Computed values

NaAgCl2 (Pmmm, orthorhombic), superlattice, 3/3 stacking by r2SCAN (remark: doubtful: it includes the strain energy of another functional's geometry) -> E_f -1.36 eV/atom
NiPd (P-6m2, hexagonal), superlattice, 3/3 stacking by MEAM (force field) -> atomic volume 13.1 Å³/atom
CsRbSnCl6 (F-43m, cubic), superlattice, 1/1 stacking by r2SCAN (remark: doubtful) -> directional harmonic mean hole mass ⟨1/mh*⟩⁻¹ 1.621 m0
WMoSe2S2 (P-6m2, hexagonal), superlattice, 2/2 stacking by MACE-MPA-0+D3(BJ) (machine-learned potential) -> E_f -0.81 eV/atom